Formula	Space group	Case	Method	Poisson's ratio (Voigt–Reuss–Hill average)	Isotropic aggregate V$_P$ [km/s]	Aggregate shear-wave velocity V$_S$ [km/s]	Debye temperature (elastic) [K]	expt.
W$_2$IrCu	#25	-	PBE	0.329	4.930	2.491	339.6	-
GaP	#216	at the lattice parameters of GaAs	LDA	0.131	5.522	3.598	417.8	unstrained GaP (F-43m): Poisson's ratio 0.305 (298 K), longitudinal speed of sound 6.3 km/s, transverse speed of sound 3.75 km/s; unstrained GaP (cubic, F-43m): Debye temperature 445 K (300 K)
beta-MgPd$_3$	#221	-	PBE	0.358	4.494	2.113	281.8	-
K$_2$TaPO$_6$	#225	-	PBEsol	0.214	8.369	5.049	759.0	-